First-principles data

Q: What does r2SCAN ΔSCF on r2SCAN+rVV10 geometries give for a surface Hf atom (bonded to 3 O and 4 F, and to Cl of the adsorbate; 2.1 Å below the adsorbate-free surface's top heavy atom) beside intact adsorbed AlMe2Cl on fluorinated m-HfO2(-111) at a coverage of 18.3 F atoms nm⁻² (surface concentration Γ = 0.76 nm⁻²) (remark: its lab check passed, but had no case like this; the surface is metastable, as it has a lower form; its calibration, in a metal, may not carry over; a bond of the surface opens; less sure, as electrons probably drifted into a level that the hole pulls down; less sure for a transition metal in a compound)?
A: The EB(Hf 4f7/2) (adsorbate-free surface E_vac = 0, calibrated to one experimental line) is 24.77 eV.